In the lab, Co (Fm-3m) shows a mean surface energy of 2.282 J/m² (high temperature, near melting point). Calculations on the (1 1 0) surface of Co (cobalt metal) [Fm-3m] (4.9 Å film) with MEAM (force field) yield an E_surf of 2.24 J m⁻².
With GGA-PBE, we obtain for the (110) surface of zinc-blende AlAs [F-43m] (4.0 Å film) an E_surf of 0.57 J m⁻².
Calculations on the CoNi2Cu (1 1 0) surface [Pmm2] (8.0 Å film) with GGA-PBEsol yield an E_surf of 2.14 J m⁻².
With EAM (force field), we obtain for the eta-TiNi3 (0001) surface (6.2 Å film) an E_surf of 1.73 J m⁻².
With PET-MAD-S 1.6 (machine-learned potential), we obtain for the ScTaC2 (11-20) surface [R-3m] (7.9 Å film) an E_surf of 3.39 J m⁻².
Experimentally, Ti (P63/mmc) has a mean surface energy of 1.7 J/m². With CHGNet 0.3.0 (machine-learned potential), we obtain for the face-centered cubic titanium (0 0 1) surface (6.1 Å film) an E_surf of 0.79 J m⁻².
Calculations on the NaAlGe (1 0 0) surface [P4/nmm] (6.2 Å film) with r²SCAN yield an E_surf of 0.71 J m⁻².
Calculations on the ordered Cs0.5Rb0.5O (1 0 0) surface [Imm2] (10.5 Å film) with PBE+D3 (remark: doubtful: it includes the strain energy of another functional's geometry) yield an E_surf of 0.52 J m⁻².